DFT results

PBEsol ΔSCF on r2SCAN+rVV10 geometries predicts that a surface Co atom (bonded to 9 Co, and to 2 C of the adsorbate; 0.1 Å above the adsorbate-free surface's top heavy atom) beside intact adsorbed C2H4 on clean Co(0001) (at a coverage of 1.19/nm²) (remark: its calibration, in a metal, may not carry over; about the mean of a spin-split line) has a core-level Co 2p3/2 binding energy (from the Fermi level, calibrated to one measured line) of 778.36 eV.